First-principles data

Formula  Case  Theory  Remark  Result
amorphous HfO2 with 6.7 OH per nm², carrying the product of O-H* + Mo(NtBu)2(NMe2)2 → O-Mo(NtBu)2(NMe2)* + HNMe2  reaction Mo(NtBu)2(NMe2)* + H2 → MoH(NtBu)(NHtBu)(NMe2)*, 2.39 nm² cell, gas at 10 Pa  transition-state theory on ωB97M-V//r2SCAN+rVV10  not checked against measurements; one patch of a glass that a learned potential made; other bonds change too; the product can fall back, so it assumes a further step that takes 1 s; the reference surface relaxed to a lower form; with estimated vibrations  log10 of the net rate per site in s⁻¹, ignoring competing reactions (150 °C) -14.8; log10 of the net rate per site in s⁻¹, ignoring competing reactions (250 °C) -12.2; log10 of the net rate per site in s⁻¹, ignoring competing reactions (350 °C) -12.0; log10 of the net rate per site in s⁻¹, ignoring competing reactions (450 °C) -12.0
bare Cu(111)  reaction [C6H5O]* + HfCl4 → Cl* + [C6H5O]HfCl3 at a full inhibitor layer of phenol (bound by phenol → C6H5O* + ½ H2; 4.7 per nm²), less one molecule per cell,, 1.48 nm² cell, gas at 10 Pa  transition-state theory on rev-vdW-DF2//r2SCAN+rVV10  not checked against measurements; no saddle was found; the products lie above the transition state; with estimated vibrations  log10 of the net rate per site in s⁻¹, ignoring competing reactions (150 °C) 4.2; log10 of the net rate per site in s⁻¹, ignoring competing reactions (250 °C) 4.1; log10 of the net rate per site in s⁻¹, ignoring competing reactions (350 °C) 4.1
(0001)-oriented Ru with a (2×2) superstructure of hcp-bound O (one O per four surface Ru atoms)  reaction Ru(tmm)(CO)3 → Ru(tmm)(CO)2* + CO* (Ru(tmm)(CO)3 = tricarbonyl(trimethylenemethane)ruthenium) at a full inhibitor layer of (dimethylamino)trimethylsilane (bound by SiMe3(NMe2) → SiC3H9* + C2H6N*; 1.1 per nm²), cell footprint 1.76 nm², gas pressure set to 10 Pa  transition-state theory on optB88-vdW//r2SCAN+rVV10  not checked against measurements; a higher saddle may lie on the way; from a constrained structure, not a true saddle; the inhibitors move aside, over an unknown barrier; the product can fall back, so it assumes a further step that takes 1 s; with estimated vibrations  log10 of the net rate per site in s⁻¹, ignoring competing reactions (150 °C) 1.5; log10 of the net rate per site in s⁻¹, ignoring competing reactions (250 °C) -1.6; log10 of the net rate per site in s⁻¹, ignoring competing reactions (350 °C) -3.9
clean W(110)  reaction Hf(NO3)4 → HfN4O12* (with its ring open) at a full inhibitor layer of acetic acid (bound by AcOH → C2H3O2* + ½ H2; 7.4 per nm²), cell footprint 1.48 nm², gas pressure set to 10 Pa  transition-state theory on rev-vdW-DF2//r2SCAN+rVV10  not checked against measurements; from a constrained structure, not a true saddle; its electronic state is in doubt; other bonds change too; the adsorbed precursor is ionized, so this holds only at about one per cell; the inhibitors move aside, over an unknown barrier; the top may be a constrained point on the way into the layer; with estimated vibrations  log10 of the net rate per site in s⁻¹, ignoring competing reactions (150 °C) -14.3; log10 of the net rate per site in s⁻¹, ignoring competing reactions (250 °C) -12.1; log10 of the net rate per site in s⁻¹, ignoring competing reactions (350 °C) -10.6
amorphous SiO2 with 4.1 OH per nm²  reaction O-[C3H9Si]* + NiCp2 → O-Ni(C5H5)* + [C3H9Si]C5H5 (NiCp2 = bis(cyclopentadienyl)nickel) at a full inhibitor layer of (dimethylamino)trimethylsilane (bound by SiMe3(NMe2) + H* → SiC3H9* + C2H7N; 2.8 per nm²), less one molecule per cell,, 1.45 nm² cell, gas at 10 Pa  transition-state theory on HSE06-D3(BJ)//r2SCAN+rVV10  not checked against measurements; a higher saddle may lie on the way; an unconfirmed saddle; includes a rearrangement of the surface; one patch of a glass that a learned potential made; the slab has a lower form; with estimated vibrations  log10 of the net rate per site in s⁻¹, ignoring competing reactions (150 °C) -35.5; log10 of the net rate per site in s⁻¹, ignoring competing reactions (250 °C) -28.8; log10 of the net rate per site in s⁻¹, ignoring competing reactions (350 °C) -24.3
clean TiN(100)  reaction [CH3O3S]* + MoCl5 → Cl* + [CH3O3S]MoCl4* at a full inhibitor layer of methanesulfonic acid (bound by MeSO3H → CH3SO3* + ½ H2; 5.6 per nm²), less one molecule per cell,, cell footprint 1.78 nm², gas pressure set to 10 Pa  transition-state theory on optB88-vdW//r2SCAN+rVV10  not checked against measurements; each molecule is taken to wait as the bound ion; from a constrained structure, not a true saddle; the adsorbed precursor is ionized, so this holds only at about one per cell; the final products' energy is unknown; with estimated vibrations  log10 of the net rate per site in s⁻¹, ignoring competing reactions (250 °C) -28.8; log10 of the net rate per site in s⁻¹, ignoring competing reactions (400 °C) -22.7; log10 of the net rate per site in s⁻¹, ignoring competing reactions (550 °C) -19.0